PBEsol+DMFT gives HfVSn2S8 in P3m1 (+1% biaxial strain in the (0001) plane, other dimensions held) a largest lasting moment of a d shell in the paramagnet of 1.082 μB, a largest instantaneous moment of a d shell of 1.944 μB and a mass enhancement of the quasiparticles of 2.011. MACE-MPA-0 (machine-learned potential) gives NbW in Amm2 (under uniaxial strain of +0.8% in the [001] direction) a volume of 17.1 Å³ per atom.